DFT results

Task: estimate the rev-vdW-DF2 result for CH$_3$CH$_2$CHCH$_2$ on the (100) surface of rhodium.
Answer: d$_{min}$(C–Rh), adsorbate C to surface Rh 2.13 Å and r$_{max}$(C–C), adsorbate-internal bonds 1.52 Å